Q: What does HSE06 give for rhodium at a substitutional site (Rh$_\text{C}$) in carbon (space group Fd-3m) (charge 0, spin 1/2, about C3v symmetry, nucleus: C with 3 C at 1.49 Å and 1 Rh at 1.83 Å, with the most spin)?
A: The ¹³C hyperfine tensor eigenvalue with the smallest absolute value is 8.48 MHz, the intermediate-magnitude principal value of the ¹³C hyperfine tensor is 8.48 MHz, the largest-magnitude principal value of the ¹³C hyperfine tensor is 136 MHz and the core-polarization contribution to the ¹³C isotropic hyperfine coupling constant is -51.7 MHz.

Q: What does HSE06 give for a vanadium dopant on a silicon site adjacent to a hydrogen interstitial in 4H-silicon carbide (4H polytype, charge -1, spin 1/2, on the hexagonal site of Si, about Cs symmetry, nucleus: C with 3 Si at 1.85 to 1.88 Å and 1 V at 1.97 Å, 1.97 Å from the atom with the most spin) (remark: a mean over unlike nuclei or directions)?
A: The ¹³C hyperfine tensor eigenvalue with the smallest absolute value is -16.7 MHz, the intermediate-magnitude principal value of the ¹³C hyperfine tensor is -17.8 MHz, the largest-magnitude principal value of the ¹³C hyperfine tensor is -19.6 MHz and the core-polarization contribution to the ¹³C isotropic hyperfine coupling constant is 4.60 MHz.

Q: What does HSE06 give for a carbon dopant on a nitrogen site adjacent to a missing boron atom (C$_\text{N}$–v$_\text{B}$) in hexagonal boron nitride (at the measured lattice, charge -1, spin 1/2, about C1 symmetry, nucleus: C with 2 B at 1.56 to 1.69 Å and 1 N at 1.59 Å, part of the defect and with the most spin) (remark: a lower, rearranged state exists)?
A: The ¹³C hyperfine tensor eigenvalue with the smallest absolute value is 15.9 MHz, the intermediate-magnitude principal value of the ¹³C hyperfine tensor is 17.1 MHz, the largest-magnitude principal value of the ¹³C hyperfine tensor is 190 MHz and the core-polarization contribution to the ¹³C isotropic hyperfine coupling constant is -66.4 MHz.

Task: estimate the HSE06 result for C on P's site next to a vacancy of P in zinc-blende InP (space group F-43m) (charge +1, spin 1/2, about Cs symmetry, nucleus: C with 4 In at 2.17 to 2.26 Å, part of the defect, 6.62 Å from the atom with the most spin) (remark: this charge is never the stable one).
Answer: ¹³C hyperfine tensor eigenvalue with the smallest absolute value -0.21 MHz, intermediate-magnitude principal value of the ¹³C hyperfine tensor -0.38 MHz, largest-magnitude principal value of the ¹³C hyperfine tensor 1.71 MHz and core-polarization contribution to the ¹³C isotropic hyperfine coupling constant -0.58 MHz